* TiZr4 (I4/m): TM E_form 0.07 eV per atom
* P2Se (P21/m), (001)-plane biaxial strain: +0.75%: DFT-LDA (remark: doubtful: the gap is so narrow that the bands may be crossed or inverted) calculated direct band gap 0.287 eV
* Ni3Zn3Ga (R-3m): rev-vdW-DF2 (remark: doubtful) electronic density of states near the Fermi level (within about 0.2 eV) 0.357 states/eV per atom
* Ta5Cr (P4/mmm): hybrid DFT (HSE06) electronic density of states near the Fermi level (within about 0.2 eV) 0.991 states/eV per atom
* HgCd4SSe4 (R3m): DFT (r2SCAN) electron effective mass m* 0.06 m0
* VTaCO (P-6m2): LAK E_form -0.89 eV per atom
* LiTaIrAl (F-43m): DFT (r2SCAN) E_form -0.75 eV per atom
* BaMgAl (I4/mmm): DFT (PBEsol) elastic stiffness constant C33 35.16 GPa, elastic stiffness constant C44 10.84 GPa, Poisson's ratio (Voigt–Reuss–Hill average) 0.261, isotropic aggregate V_P 3.704 km/s, transverse acoustic velocity v_T in polycrystalline form 2.108 km/s, Debye temperature from elastic wave velocities 222.6 K
* BeMg4SSe4 (R3m): PET-OMat-S (machine-learned potential) bulk modulus 50 GPa
* B5P3Sb2 (R3m): DFT (PBEsol) modulus of rigidity (Hill average) 108.3 GPa, VRH-averaged elastic modulus E 256.2 GPa, elastic stiffness constant C11 279.6 GPa, elastic stiffness constant C12 69.33 GPa, elastic stiffness constant C13 44.46 GPa, elastic stiffness constant C33 335.6 GPa
* Cs3SeO4H (P-43m): SG4 static ε_r 7.6
* MgY4Se7 (Cm), under uniaxial strain of +1% in the [010] direction: DD-RSH-CAM calculated direct band gap 2.240 eV